Compound & System & Method & Remark & Result \\
\hline
In-Ga-Zn oxide (amorphous, 1:1:4 metal atomic ratio) & O atom (neighbours Ga at 1.91 Å (which has 4 O), Zn at 2.03 Å (4 O), Zn at 2.10 Å (4 O), Zn at 2.11 Å (4 O); 4.36 Å from the defect) at an O vacancy holding one H (charge 0; as H on metal; the missing O was bonded to 1 In and 2 Zn; nearest metals Zn at 1.6 Å, In at 2.1 Å, In at 2.5 Å, Ga at 3.0 Å and Zn at 3.0 Å) & r2SCAN & a learned potential made the glass; this form is never the stable one in HSE06 & net s spin on the atom (in its PAW sphere) 0.005 electrons; net p spin on the atom (in its PAW sphere) 0.038 electrons \\
a-InGaZnO4 obtained at a quenching rate of 270 K ps⁻¹ & O atom (neighbours Ga at 1.85 Å (which has 4 O), Zn at 2.23 Å (5 O), In at 2.23 Å (3 O), In at 2.25 Å (5 O); 4.51 Å from the defect) at an O vacancy holding one H (charge 0; as H on metal; the missing O was bonded to 1 In and 3 Zn; nearest metals Zn at 1.9 Å, Zn at 2.1 Å, Zn at 2.3 Å, In at 2.5 Å and Ga at 3.7 Å) & r2SCAN & a learned potential made the glass; the structure isn't a minimum in HSE06; this form is never the stable one in HSE06 & net s spin on the atom (in its PAW sphere) 0.011 electrons; net p spin on the atom (in its PAW sphere) 0.075 electrons \\
amorphous Ga-Zn oxide (Ga:Zn = 1:5) & Zn atom (neighbours O at 1.95, 1.96 and 1.98 Å; nearest metal Zn at 2.70 Å; 2.43 Å from the defect) at an O vacancy holding one H (charge 0; as H on metal; the missing O was bonded to 4 Zn; nearest metals Zn at 1.8 Å, Zn at 1.9 Å, Zn at 2.1 Å, Zn at 2.4 Å and Zn at 3.6 Å) & HSE06 on r²SCAN geometries & a learned potential made the glass; this form is never the stable one in HSE06 & net s spin on the atom (in its PAW sphere) 0.033 electrons; net p spin on the atom (in its PAW sphere) 0.038 electrons; net d spin on the atom (in its PAW sphere) 0.017 electrons \\
In-Ga-Zn oxide (amorphous, 3:2:1 metal atomic ratio) & Zn atom (neighbours O at 1.92, 2.00, 2.01 and 2.05 Å; nearest metal Ga at 2.99 Å; 2.05 Å from the defect) at an O vacancy with one H 3.4 Å away (charge 0; as H on metal; the missing O was bonded to 1 Ga and 3 Zn; the metals nearest to the vacant site are Zn at 1.7 Å, Ga at 1.8 Å, Zn at 2.0 Å, In at 3.2 Å and Ga at 3.5 Å) & r2SCAN & a learned potential made the glass; this form is never the stable one in HSE06 & net s spin on the atom (in its PAW sphere) -0.002 electrons; net p spin on the atom (in its PAW sphere) -0.001 electrons; net d spin on the atom (in its PAW sphere) 0.006 electrons \\
In-Ga-Zn oxide (amorphous, 2:1:2 metal atomic ratio) & O atom (neighbours In at 2.05 Å (which has 5 O), In at 2.07 Å (3 O), In at 2.19 Å (5 O); 2.92 Å from the defect) at an O vacancy with one H 3.3 Å away (charge 0; as H on metal; the missing O was bonded to 1 In, 1 Ga and 1 Zn; the metals nearest to the vacant site are In at 1.7 Å, Zn at 2.1 Å, In at 2.2 Å, Ga at 3.4 Å and In at 3.5 Å) & LAK on r²SCAN geometries & a learned potential made the glass; this form is never the stable one in HSE06 & net s spin on the atom (in its PAW sphere) 0.004 electrons; net p spin on the atom (in its PAW sphere) 0.080 electrons \\
amorphous In-Ga-Zn oxide (In:Ga:Zn = 2:1:3) & O atom (neighbours Zn at 1.96 Å (which has 3 O), Zn at 2.01 Å (4 O), In at 2.21 Å (5 O), In at 2.23 Å (5 O); 3.14 Å from the defect) at an O vacancy with one H 3.5 Å away (charge 0; as H on metal; the missing O was bonded to 1 Ga and 3 Zn; the metals nearest to the vacant site are Zn at 1.6 Å, Zn at 2.0 Å, Zn at 2.0 Å, Zn at 2.2 Å and Zn at 3.2 Å) & HSE06 on r²SCAN geometries & a learned potential made the glass; this form is never the stable one in HSE06 & net s spin on the atom (in its PAW sphere) 0.006 electrons; net p spin on the atom (in its PAW sphere) 0.046 electrons \\
In-Ga-Zn oxide (amorphous, 1:4:1 metal atomic ratio) & Ga atom (neighbours O at 1.84, 1.86, 1.88 and 1.89 Å; nearest metal Ga at 3.14 Å; 4.95 Å from the defect) at an O vacancy with one H 3.0 Å away (charge 0; as a hydroxyl; the missing O was bonded to 1 In and 2 Ga; the metals nearest to the vacant site are Ga at 1.4 Å, In at 1.7 Å, Ga at 1.7 Å, Ga at 3.3 Å and Ga at 3.4 Å) & HSE06 on r²SCAN geometries & a learned potential made the glass; it may ionize in a larger cell & net s spin on the atom (in its PAW sphere) 0.011 electrons; net p spin on the atom (in its PAW sphere) 0.007 electrons; net d spin on the atom (in its PAW sphere) 0.001 electrons \\
In-Ga-Zn oxide (amorphous, 4:1:1 metal atomic ratio) & H atom (neighbours In at 1.86 Å (which has 5 O), In at 1.90 Å (5 O); nearest O at 2.35 and 2.46 Å) at an O vacancy with one H 4.0 Å away (charge 0; as H on metal; the missing O was bonded to 3 In and 1 Ga; the metals nearest to the vacant site are In at 1.8 Å, In at 1.9 Å, In at 2.5 Å, In at 3.3 Å and In at 3.4 Å) & LAK on r²SCAN geometries & a learned potential made the glass; it may ionize in a larger cell; this form is never the stable one in HSE06 & net s spin on the atom (in its PAW sphere) 0.004 electrons \\
amorphous Ga-Zn oxide (Ga:Zn = 5:1) & H atom (neighbours Ga at 1.68 Å (which has 4 O), Zn at 1.76 Å (4 O); nearest O at 2.43 and 2.51 Å) at an O vacancy with one H 2.3 Å away (charge 0; as H on metal; the missing O was bonded to 3 Ga; the metals nearest to the vacant site are Ga at 1.8 Å, Ga at 2.0 Å, Ga at 2.2 Å, Ga at 3.1 Å and Zn at 3.4 Å) & LAK on r²SCAN geometries & a learned potential made the glass; this form is never the stable one in HSE06 & net s spin on the atom (in its PAW sphere) 0.013 electrons \\
In-Ga-Zn oxide (amorphous, 2:3:1 metal atomic ratio) & In atom (neighbours O at 2.04, 2.07, 2.10 and 2.41 Å; nearest metal Zn at 2.93 Å; 1.41 Å from the defect) at an O vacancy (charge +1; the missing O was bonded to 1 In and 2 Ga; nearest metals In at 1.4 Å, Ga at 2.0 Å, Ga at 2.4 Å, In at 3.3 Å and Zn at 3.5 Å) & LAK on r²SCAN geometries & a learned potential made the glass; this form is never the stable one in HSE06 & net s spin on the atom (in its PAW sphere) 0.041 electrons; net p spin on the atom (in its PAW sphere) 0.051 electrons; net d spin on the atom (in its PAW sphere) 0.011 electrons \\
a-InGaO (In:Ga = 1:5) & In atom (neighbours O at 2.05, 2.07, 2.10, 2.16 and 2.18 Å; nearest metal Ga at 2.99 Å; 4.82 Å from the defect) at an O vacancy (charge +1; the missing O was bonded to 3 Ga; nearest metals Ga at 1.9 Å, Ga at 2.0 Å, Ga at 2.4 Å, Ga at 2.9 Å and In at 3.7 Å) & LAK on r²SCAN geometries & a learned potential made the glass; this form is never the stable one in HSE06 & net s spin on the atom (in its PAW sphere) 0.002 electrons; net p spin on the atom (in its PAW sphere) 0.002 electrons; net d spin on the atom (in its PAW sphere) 0.001 electrons \\
a-GaZnO (Ga:Zn = 1:1) & Zn atom (neighbours O at 1.92, 1.98, 1.99 and 1.99 Å; nearest metal Zn at 2.97 Å; 4.12 Å from the defect) at an O vacancy holding one H (charge 0; as H on metal; the missing O was bonded to 2 Ga and 1 Zn; nearest metals Ga at 1.9 Å, Ga at 2.0 Å, Zn at 3.4 Å, Ga at 3.7 Å and Ga at 3.7 Å) & r2SCAN & a learned potential made the glass; this form is never the stable one in HSE06 & net s spin on the atom (in its PAW sphere) 0.002 electrons; net p spin on the atom (in its PAW sphere) 0.001 electrons; net d spin on the atom (in its PAW sphere) 0.000 electrons \\
amorphous Ga2O3 & O atom (neighbours Ga at 1.79 Å (which has 4 O), Ga at 1.87 Å (5 O), Ga at 2.02 Å (4 O); 2.72 Å from the defect) at an O vacancy holding one H (charge 0; as H on metal; the missing O was bonded to 3 Ga; nearest metals Ga at 1.5 Å, Ga at 1.7 Å, Ga at 2.7 Å, Ga at 2.8 Å and Ga at 3.4 Å) & LAK on r²SCAN geometries & a learned potential made the glass; this form is never the stable one in HSE06 & net s spin on the atom (in its PAW sphere) 0.006 electrons; net p spin on the atom (in its PAW sphere) 0.046 electrons \\
a-InGaO (In:Ga = 1:2) & In atom (neighbours O at 2.13, 2.13, 2.13, 2.17, 2.34 and 2.51 Å; nearest metal Ga at 3.17 Å; 4.41 Å from the defect) at an O vacancy holding one H (charge 0; as H on metal; the missing O was bonded to 3 Ga; nearest metals Ga at 1.6 Å, Ga at 1.9 Å, Ga at 2.3 Å, In at 3.3 Å and In at 3.7 Å) & HSE06 on r²SCAN geometries & a learned potential made the glass; it may ionize in a larger cell; this form is never the stable one in HSE06 & net s spin on the atom (in its PAW sphere) 0.007 electrons; net p spin on the atom (in its PAW sphere) 0.002 electrons; net d spin on the atom (in its PAW sphere) 0.001 electrons \\
In-Ga-Zn oxide (amorphous, 1:3:2 metal atomic ratio) & H atom (neighbours In at 1.80 Å (which has 4 O), Zn at 2.13 Å (4 O); nearest O at 2.49 and 2.62 Å) at an O vacancy with one H 2.4 Å away (charge 0; as H on metal; the missing O was bonded to 2 In, 1 Ga and 1 Zn; the metals nearest to the vacant site are In at 2.0 Å, In at 2.1 Å, Ga at 2.2 Å, Zn at 2.5 Å and Zn at 3.6 Å) & r2SCAN & a learned potential made the glass; this form is never the stable one in HSE06 & net s spin on the atom (in its PAW sphere) 0.008 electrons \\
amorphous In-Ga-Zn oxide (In:Ga:Zn = 1:3:6) & H atom (neighbours Zn at 1.59 Å (which has 3 O), Zn at 1.73 Å (4 O), Ga at 2.13 Å (3 O); nearest O at 2.43 and 2.59 Å) at an O vacancy with one H 2.3 Å away (charge 0; as H on metal; the missing O was bonded to 1 Ga and 2 Zn; the metals nearest to the vacant site are Ga at 1.7 Å, Zn at 1.8 Å, Zn at 2.2 Å, Zn at 2.6 Å and Ga at 3.2 Å) & r2SCAN & a learned potential made the glass; this form is never the stable one in HSE06 & net s spin on the atom (in its PAW sphere) 0.054 electrons \\